{"compound": "Ca2ZrTiO6", "space_group": "P21/c", "method": "DFT-r2SCAN", "mass density [g/cc]": 4.36, "ΔE vs. competing phases [meV atom⁻¹]": 13, "atomisation energy per atom [eV/atom]": 6.66}
{"compound": "Ti2O3 (dititanium trioxide)", "space_group": "C2/m", "lab value": "Ti2O3 (R-3c): density = 4.574 g/cm³ (X-ray), cohesive energy = 6.7 eV per atom (heat of atomization of crystalline solid)", "method": "DFT-r2SCAN", "mass density [g/cc]": 4.52, "ΔE vs. competing phases [meV atom⁻¹]": 25, "atomisation energy per atom [eV/atom]": 6.72, "Fermi-level density of states [per eV per atom]": 0.20}
{"compound": "PdGaO2", "space_group": "R-3m", "method": "DFT-r2SCAN", "mass density [g/cc]": 7.66, "ΔE vs. competing phases [meV atom⁻¹]": 21, "atomisation energy per atom [eV/atom]": 4.58, "Fermi-level density of states [per eV per atom]": 0.11}
{"compound": "CsYCuTe3", "space_group": "Cmcm", "method": "optB86b-vdW", "mass density [g/cc]": 5.46, "Fermi-level density of states [per eV per atom]": 0.572}
{"compound": "Cu3TiTa3O11", "space_group": "C2/c", "method": "r2SCAN+U", "mass density [g/cc]": 7.66, "ΔE vs. competing phases [meV atom⁻¹]": 37}
{"compound": "InAlS3", "space_group": "P61", "method": "DFT-r2SCAN", "mass density [g/cc]": 3.32, "ΔE vs. competing phases [meV atom⁻¹]": -11, "atomisation energy per atom [eV/atom]": 3.99}
{"compound": "Rb4Pt3S5", "space_group": "R-3", "method": "DFT-r2SCAN", "mass density [g/cc]": 5.33, "ΔE vs. competing phases [meV atom⁻¹]": 45, "atomisation energy per atom [eV/atom]": 3.86}
{"compound": "MgBeBN", "space_group": "P-3m1", "method": "DFT-r2SCAN", "mass density [g/cc]": 2.89, "ΔE vs. competing phases [meV atom⁻¹]": 45, "atomisation energy per atom [eV/atom]": 4.90, "Fermi-level density of states [per eV per atom]": 0.09}
{"compound": "GaSb", "space_group": "Pbam", "lab value": "GaSb (F-43m): density = 5.61 g/cm³ (300 K), cohesive energy = 134 kcal/mol, or 2.91 eV per atom", "method": "r2SCAN+rVV10", "mass density [g/cc]": 5.47, "ΔE vs. competing phases [meV atom⁻¹]": 54, "atomisation energy per atom [eV/atom]": 3.07}
{"compound": "SiB4O8", "space_group": "Pba2", "method": "DFT-r2SCAN", "mass density [g/cc]": 3.15, "ΔE vs. competing phases [meV atom⁻¹]": 56, "atomisation energy per atom [eV/atom]": 6.61}
{"compound": "Ga3B19N16", "space_group": "P-3m1", "method": "DFT-r2SCAN", "mass density [g/cc]": 2.75, "ΔE vs. competing phases [meV atom⁻¹]": 67, "atomisation energy per atom [eV/atom]": 6.43, "Fermi-level density of states [per eV per atom]": 0.03}
{"compound": "zinc metasilicate ilmenite", "lab value": "density = 5.253 g/cm³ (ilmenite, X-ray density, powder X-ray diffraction)", "method": "DFT-r2SCAN", "mass density [g/cc]": 5.24, "ΔE vs. competing phases [meV atom⁻¹]": 115, "atomisation energy per atom [eV/atom]": 5.31}
{"compound": "BaZr2N3", "space_group": "P-3m1", "method": "DFT-r2SCAN", "mass density [g/cc]": 6.88, "ΔE vs. competing phases [meV atom⁻¹]": 58, "atomisation energy per atom [eV/atom]": 6.25, "Fermi-level density of states [per eV per atom]": 0.22}
{"compound": "MgTlBi", "space_group": "P4/nmm", "method": "r2SCAN+rVV10", "mass density [g/cc]": 7.97, "ΔE vs. competing phases [meV atom⁻¹]": -10, "atomisation energy per atom [eV/atom]": 2.43}
{"compound": "CoO2 (cobalt(IV) oxide)", "space_group": "Pbcn", "method": "DFT-r2SCAN", "mass density [g/cc]": 6.02, "ΔE vs. competing phases [meV atom⁻¹]": 19, "atomisation energy per atom [eV/atom]": 4.57, "Fermi-level density of states [per eV per atom]": 0.18}
{"compound": "K2Ge2O3", "space_group": "I213", "method": "r2SCAN+rVV10", "mass density [g/cc]": 3.59, "ΔE vs. competing phases [meV atom⁻¹]": 52, "atomisation energy per atom [eV/atom]": 4.27}